formula; space group; method; volume [A^3/atom]
Y2PdZn; Fm-3m; r²SCAN; 22.0